At the DFT (r2SCAN) level, NaCa₂LaF₈ (space group I4/mmm, No. 139) shows a formation energy of -4.12 eV atom⁻¹.